Computed values

Compound, System, Functional, Remark, "Binding energy of the Ti 2p3/2 photoemission line (zero at the Fermi level, calibrated using one measured line) [eV]"
bare TiN (100) substrate, "surface Ti atom (bonded to 5 N, and to 2 C of the adsorbate; 0.1 Å below the adsorbate-free surface's top heavy atom; one of 2 alike) beside intact adsorbed pyridine, coverage 0.86 per nm²", PBEsol ΔSCF on r2SCAN+rVV10 geometries, "its lab check passed, but had no case like this; its calibration, in a metal, may not carry over", 454.84
clean (001)-oriented C54 TiSi2 surface, "surface Ti atom (bonded to 8 Si, and to C and Co of the adsorbate; level with the adsorbate-free surface's top heavy atom) beside reacted CoCp(CO)2 (split into C5H5Co (on Si and Ti), CO (on Ti) and CO (on Si and Ti)), coverage 0.64 per nm²", PBEsol ΔSCF on r2SCAN+rVV10 geometries, "its lab check passed, but had no case like this; the thin slab distorts; the surface is metastable, as it has a lower form; its calibration, in a metal, may not carry over; other products may be lower", 453.64